Task: estimate the DFT (PBEsol) result for the band of the Si-O stretch of OH bonded to Si (mixed with the bend of OH bonded to Si; motion of the slab's own bonds; one mode per cell) at the reacting site after the step O-H* + (O)2MoCl3* → (O)3MoCl2* + HCl (earlier: MoCl5 binds at O-H and loses Cl as HCl, then the grafted group loses Cl as HCl to another O-H) on amorphous SiO2 with 4.1 OH/nm² (simulation cell of 1.5 nm²) (remark: one small patch, and a learned potential made the glass; the product may have lower forms).
Answer: average length of the stretching bonds 1.619 Å